Simulation summary

F4H2SrTe (space group P-1) by SevenNet-0 (machine-learned potential) (remark: doubtful: the cell and its end members may not have kept one structure) -> energy of mixing ΔE_mix (reference states: SrTeF6 and SrTeH6, both in space group C2/m) -73.44 meV per atom
intermetallic RhPt3Al4 (space group R3), point defect V_Rh (q = 0), 32-site supercell by MS-B86bl -> electronic density of states near the Fermi level (within about 0.4 eV) 0.373 states/eV per atom
LaSc3O6 (lanthanum scandium oxide) (space group R3), point defect Zr_La, 1-in-4 replacement by MS0 -> total magnetization of the cell 0.999 μ_B, highest spin moment of any atom 0.480 μ_B
intermetallic Sc3Ir2Sn (space group P4/mmm) by r2SCAN meta-GGA -> electronic density of states near the Fermi level (within about 0.4 eV) 0.388 states/eV per atom